compound, case, theory, remark, harmonic wavenumber [cm-1]
alpha-cristobalite SiO2 (101) surface carrying 4.9 × 10¹⁴ single silanols/cm², "band of the rock of CH3 bonded to Si (the 3rd highest in wavenumber of 3 such; one mode per cell) at the reacting site after the step Hf-O-H* + SiMe3(NMe2) → Hf-O-SiMe3* + HNMe2 (earlier: HfCl4 binds at O-H and loses Cl as HCl, then H2O replaces the grafted group's Cl with OH, releasing HCl (three times)), 1.6 nm² cell", PBEsol, such values missed their lab check in r2SCAN+rVV10; another conformer than in r2SCAN+rVV10; the product may have lower forms, 637